First-principles data

## O on a monolayer Ti skin over a Rh interlayer on Ti(0001)
PET-MAD (a learned potential) results
O adsorption energy at 1/4 ML: -7.17 eV
O adsorption energy from 1/4 to 1/2 ML: -7.06 eV
O adsorption energy from 1/2 to 1 ML: -6.40 eV
upright O vibration at 1/4 ML: 460 cm⁻¹

## Σ11(332) tungsten grain boundary co-doped with interstitial phosphorus (site 2) and interstitial oxygen (site 3)
PET-MAD (a learned potential) results
segregation energy per defect: -2.62 eV
boundary energy: -1.21 J/m²
excess volume: 0.856 Å

## O* on the Ir(111)-supported Ru monolayer
r2SCAN (VASP, four layers) results
remark: may be unconverged
change in work function at 1/4 ML: 0.12 eV

## oxygen on Ru(0001) at +9% strain
r2SCAN (VASP, free layers: 2, layers: 4) results
O adsorption energy at 1/4 ML: -3.48 eV
upright O vibration at 1/4 ML: 394 cm⁻¹

## hop of one silicon atom along the Si³⁺–O–Si⁴⁺ bridge in SiO2/Si(110) interface model C at a strain of +3.2% (crossing no. 13, Si–O–Si angle of 136°)
HSE06 results
formation energy relative to the atom in crystalline Si: 2.49 eV
energy change in the hop: 0.0693 eV

## B migration along O-Si⁴⁺-O in amorphous SiO2 under +8.0% strain (model B, around site 30, Si-O-Si angles 128° and 138°)
HSE06 (VASP, on relaxed structures) results
energy change in the hop: -4.60 eV
migration barrier: 0.454 eV

## a Σ13(134) grain boundary in Mo with O in hole 3
PET-MAD (a learned potential) results
segregation energy per defect: -2.13 eV
excess volume: 0.402 Å

## a Σ5(310) grain boundary in W with C in hole 1
PET-MAD (a learned potential) results
segregation energy per defect: -2.75 eV
boundary energy: -0.619 J/m²
excess volume: 0.424 Å